Q: What does r2SCAN+rVV10 give for the reaction Hf(NEtMe)4 → Hf(NEtMe)3* + NEtMe* (opening one of the surface's Si-Si bonds; Hf(NEtMe)4 = tetrakis(ethylmethylamido)hafnium) on Si(100)-2×1:H, with a single H on every dimer atom (1.18 nm² periodic slab model) (remark: this method missed its lab check on barriers; crowded by its periodic images)?
A: The energy barrier with respect to the adsorbed state is 1.25 eV and the apparent barrier (transition state vs. separated reactants) is 0.46 eV.

Q: What does r2SCAN on r2SCAN+rVV10 geometries give for a surface O atom (bonded to H and 2 La, and to Zr of the adsorbate; donating an H bond to O; 0.1 Å above the adsorbate-free surface's top heavy atom) beside the adsorbed product of the step O-H* + ZrCp(NMe2)3 → O-Zr(C5H5)(NMe2)2* + HNMe2 on hydroxylated hexagonal La₂O₃(0001) (10.0 OH/nm²) (surface coverage 0.83 nm⁻²) (remark: one of several forms of this termination; the surface is metastable, as it has a lower form; the product may have lower forms)?
A: The ground-state QTAIM charge of O is -1.34 e.

Task: estimate the r2SCAN+rVV10 result for the reaction HfI4 → HfI3* + I* at a full inhibitor layer of 3-hexyne (bound by hexyne → C6H9* + ½ H2; 3.4 per nm²), less one molecule per cell, on clean W(110) (1.48 nm² periodic slab model) (remark: an unconfirmed saddle).
Answer: Hf–I distance between the reacting atoms in the transition state 4.28 Å, Hf–W distance between the reacting atoms in the transition state 3.85 Å and I–W distance between the reacting atoms in the transition state 2.89 Å

Q: What does scalar-relativistic LDA give for a pair of neutral Mg and Sb atoms in vacuum (lowest state found, E(AB) − E(A) − E(B)) (remark: not checked against measurements)?
A: The interatomic potential energy U(r) at r = 1.2 Å is 44.76 eV, the interatomic potential energy U(r) at r = 1.3 Å is 30.67 eV, the interatomic potential energy U(r) at r = 1.4 Å is 21.38 eV, the interatomic potential energy U(r) at r = 1.5 Å is 14.99 eV, the interatomic potential energy U(r) at r = 1.6 Å is 10.29 eV and the interatomic potential energy U(r) at r = 1.8 Å is 4.354 eV.

Q: What does r2SCAN-D4//ωB97X-D3(BJ) give for the gas-phase reaction Hf(CH3)2Cp2 + SiH(NH2)3 → HfH(CH3)Cp2 + Si(CH3)(NH2)3 (second reactant: a molecular model of a hydride on nitride; surface modeled: silicon nitride) (remark: not checked against measurements)?
A: The 298 K reaction enthalpy is -19.0 kJ mol⁻¹.

Task: estimate the optB86b-vdW result for an AbA BcB-stacked WS₂ bilayer at 0° twist (biaxial strain of +1%, stacking sequence read from the bottom up, capital letters denote anions) (remark: not checked against measurements; sensitive to the choice of valence shells).
Answer: interlayer spacing d (between the facing atomic planes) 3.056 Å

Task: estimate the LAK result for BaNiO3-type BaTiS₃ (geometry optimized at the r²SCAN level) (remark: its Fermi surface is small, so slight doping could change this greatly; it has a gap, or nearly one, in some functional, so may be no metal).
Answer: Fermi velocity averaged over the Fermi surface 2.46 ×10⁵ m/s

Task: estimate the r2SCAN result for interstitial H near the interface of nitrided SiO2 on 4H-SiC(11-20) (1.5 Å into the 4H-SiC from interface 2, bonded to 1 N at charge +1, bonded to 2 Si at charge -1, Fermi level at the VBM of 4H-SiC, against H2 molecules) (remark: one site in one model; its depth differs with its charge; not checked against measurements).
Answer: defect formation energy in charge state -1 3.88 eV